Calculated properties

Crystal	Space group	Method	Result
monoclinic Cu(OH)F	P2₁/c	DFT-PBEsol	largest hopping integral in the frontier d bands 0.134 eV; variation in orbital energy among the frontier d orbitals 0.00 eV; frontier d-band width 0.97 eV; number of dimensions spanned by the strong hopping paths 2
TiCl3	C2/m	DFT (r2SCAN)	largest hopping integral in the frontier d bands 0.262 eV; variation in orbital energy among the frontier d orbitals 0.11 eV; W (frontier d-orbital bandwidth) 0.92 eV; number of dimensions spanned by the strong hopping paths 2